Calculated properties

[HSE] Cu5Ge(100) surface in C2/m, monoclinic, film thickness 15.3 Å: density of states within about 0.2 eV of the Fermi level = 0.196 states/eV per atom
[r²SCAN] Ir3Co4 in R3m, (11-20) surface, 5.2 Å film: density of states within about 0.2 eV of the Fermi level = 0.988 states/eV per atom, spin polarisation near the Fermi level = -22.01 %, largest spin moment on one atom = 2.166 μB
[r²SCAN] MgRh2, (10-10) film, slab thickness of about 13 Å: density of states within about 0.2 eV of the Fermi level = 0.768 states/eV per atom
[GGA-PBEsol] GaMgNi2(110) surface in P4/mmm, tetragonal, film thickness 4.1 Å (remark: doubtful): density of states within about 0.2 eV of the Fermi level = 0.835 states/eV per atom
[GGA-PBEsol] C4Nb2TiW(11-20) surface in R3m, rhombohedral, film thickness 7.7 Å: density of states within about 0.2 eV of the Fermi level = 0.511 states/eV per atom
[GGA-PBEsol] FeN2 in Pnnm: density of states within about 0.2 eV of the Fermi level = 0.835 states/eV per atom
[r2SCAN+SOC] InSn(001) surface in Pmmn, orthorhombic, film thickness 6.7 Å: density of states within about 0.2 eV of the Fermi level = 0.321 states/eV per atom
[HSE12s] Ag2Al4La3, (001) film, slab thickness of about 8 Å, indexed in the ordered cell, Al atoms nearest the surface replaced with Zn: density of states within about 0.2 eV of the Fermi level = 0.720 states/eV per atom